MoN (P63/mmc, hexagonal) by RPBE → density of states within about 0.4 eV of the Fermi energy 0.427 states/eV per atom
Al2Ga3InSb6 (C2, monoclinic) by DFT-r2SCAN → density of states within about 0.4 eV of the Fermi energy 0.350 states/eV per atom
W2GeSi3 (Cmmm) by DFT-PBE → density of states within about 0.4 eV of the Fermi energy 0.167 states/eV per atom
PdPtGeSi (Pmn21) by vdW-DF-cx → density of states within about 0.4 eV of the Fermi energy 0.253 states/eV per atom
CNTi2 (R-3m, rhombohedral) by vdW-DF-C09 → density of states within about 0.4 eV of the Fermi energy 0.301 states/eV per atom
ordered GaAs0.5Sb0.5 (R3m, rhombohedral), Se incorporated on the Sb sublattice (SeSb) (site 2 of 2), 1-in-8 replacement by DFT-PBEsol → density of states within about 0.4 eV of the Fermi energy 0.103 states/eV per atom
MnP-type PdSi (Pnma, orthorhombic) by DFT-PBE → density of states within about 0.4 eV of the Fermi energy 0.274 states/eV per atom
Cu4K3Mo4N8Na (I-4m2, tetragonal) by DFT-PBE → density of states within about 0.4 eV of the Fermi energy 0.565 states/eV per atom